Q: What does DFT-r2SCAN give for Li3Cs2I5 [C2/m]?
A: The K_0 is 12 GPa.

Q: What does DFT-PBEsol give for Zn2Ca3P4 [C2/m]?
A: The K_0 is 65 GPa.

Q: What does DFT-PBEsol give for NiTiLaAs2 [I-4m2]?
A: The K_0 is 99 GPa.

Q: What does PET-OMAD-S (machine-learned potential) give for In3Ga5Sb8 [R3m]?
A: The K_0 is 43 GPa.

Task: estimate the PET-OMAD-S (machine-learned potential) result for Cd4SSe2Te [R3m].
Answer: K_0 65 GPa

Task: estimate the DFT-PBEsol result for Al2ZnTa [I4/mmm].
Answer: K_0 140 GPa

Task: estimate the DFT-PBEsol result for Sc3AuIn2 [P4/mmm].
Answer: K_0 82 GPa

Task: estimate the rev-vdW-DF2 result for CaAuMgSi2 [I-4m2].
Answer: K_0 76 GPa

Task: estimate the DFT-r2SCAN result for Al3Fe4Si [P4/mmm] (remark: doubtful: it relaxed to a cell whose proportions differ from the given one's by over 8%).
Answer: K_0 162 GPa

Task: estimate the DFT-PBEsol result for Fe2Ga3 [P-3m1].
Answer: K_0 123 GPa

Q: What does DFT (LDA) give for In2SbP [P-4m2]?
A: The K_0 is 56 GPa.

Task: estimate the PBEsol+D3(BJ)-ATM result for RbCsTe [P4/nmm].
Answer: K_0 14 GPa

Q: What does MACE-MPA-0 (machine-learned potential) give for Pd3ZrB [Pm-3m]?
A: The K_0 is 174 GPa.

Q: What does rVV10 give for In2CaCl4 [C2/m]?
A: The K_0 is 12 GPa.

Q: What does PET-OMat-S (machine-learned potential) give for Hg3CdBeTe5 [P1]?
A: The K_0 is 37 GPa.

Task: estimate the MACE-MPA-0 (machine-learned potential) result for Cu3SrS3O [Pm].
Answer: K_0 51 GPa

Task: estimate the DFT-PBEsol result for Al3NPAs [P3m1].
Answer: K_0 93 GPa

Task: estimate the SevenNet-0 (machine-learned potential) result for InMgBr2Cl [P4/mmm].
Answer: K_0 29 GPa

Task: estimate the PET-MAD-S 1.6 (machine-learned potential) result for NaTlSeS2 [Cc].
Answer: K_0 19 GPa

Task: estimate the DFT-PBEsol result for Al4GaPdSc [P4/mmm].
Answer: K_0 101 GPa

Task: estimate the HSE03 result for PtGe2 [Fm-3m].
Answer: K_0 129 GPa

Q: What does DFT-PBEsol give for Pd2CaGeSi [I4mm]?
A: The K_0 is 107 GPa.

Q: What does PET-MAD-S 1.6+D3(BJ) (machine-learned potential) give for In3P2Sb [P-4m2]?
A: The K_0 is 59 GPa.

Q: What does MACE-MPA-0 (machine-learned potential) give for AgNb5 [Cmmm]?
A: The K_0 is 154 GPa.